LTT NiPr2O4 by r²SCAN+U shifted to the HSE06 gap (remark: 4f levels left out) => photon energy at which the direct absorption coefficient reaches 1 μm⁻¹ 4.41 eV, calculated onset–gap separation (E_onset − E_gap) 1.10 eV, photon energy at which the direct absorption coefficient reaches 10 μm⁻¹ 5.25 eV, 589 nm absorption coefficient due to k-conserving transitions 0.00 per μm, η_max of an ideal 0.5 μm thick solar cell (direct transitions only) 0.0 %
rhombohedral In3CdNa3Cl8 (R-3m) by r²SCAN+rVV10 shifted to the HSE06 gap => photon energy at which the direct absorption coefficient reaches 1 μm⁻¹ 3.61 eV, calculated onset–gap separation (E_onset − E_gap) 0.52 eV, photon energy at which the direct absorption coefficient reaches 10 μm⁻¹ 3.67 eV, 589 nm absorption coefficient due to k-conserving transitions 0.00 per μm, η_max of an ideal 0.5 μm thick solar cell (direct transitions only) 0.7 %
orthorhombic C9H9ClO (Fdd2) by r²SCAN+rVV10 shifted to the HSE06 gap => photon energy at which the direct absorption coefficient reaches 1 μm⁻¹ 4.33 eV, calculated onset–gap separation (E_onset − E_gap) 0.19 eV, photon energy at which the direct absorption coefficient reaches 10 μm⁻¹ 4.41 eV, 589 nm absorption coefficient due to k-conserving transitions 0.00 per μm, η_max of an ideal 0.5 μm thick solar cell (direct transitions only) 0.0 %
Mn5Nb(PO4)6 (P1) by r²SCAN+U shifted to the HSE06 gap => photon energy at which the direct absorption coefficient reaches 1 μm⁻¹ 2.91 eV, calculated onset–gap separation (E_onset − E_gap) 0.13 eV, photon energy at which the direct absorption coefficient reaches 10 μm⁻¹ 3.34 eV, 589 nm absorption coefficient due to k-conserving transitions 0.00 per μm, η_max of an ideal 0.5 μm thick solar cell (direct transitions only) 5.4 %